With MACE-MPA-0+D3(BJ) (machine-learned potential), we obtain for a sheet of As2O3 (P21) (2 layers) a cleavage energy of 0.37 J/m².